orthorhombic Nb₂V₃Ru₃ in Cmmm; r2SCAN; average distance between Nb and its 8 nearest neighbours 2.662 Å
monoclinic WTa₅Nb in Cm; r2SCAN; average distance between Nb and its 8 nearest neighbours 2.848 Å; average distance between Ta and its 8 nearest neighbours 2.851 Å
monoclinic Zr₄Ta₂NbVGe₄ in C2/m; r2SCAN; average distance between Nb and its 8 nearest neighbours 2.737 Å; average distance between V and its 8 nearest neighbours 2.708 Å